First-principles data

r2SCAN+U predicts that orthorhombic Co2 F2 O3 Se1 (Pnma) has a shear modulus of 43 GPa and a Young's modulus of 109 GPa.

r²SCAN gives Hf2BN (Cmcm) a shear modulus of 148 GPa and a Young's modulus of 365 GPa.

r2SCAN+rVV10 gives monoclinic As30 Cr1 Gd1 Se32 Te16 (Cm) a shear modulus of 19 GPa and a Young's modulus of 46 GPa.

r2SCAN+rVV10 predicts that monoclinic Fr6 Sb3 Sc1 (P2$_1$/m) has a shear modulus of 7 GPa and a Young's modulus of 18 GPa.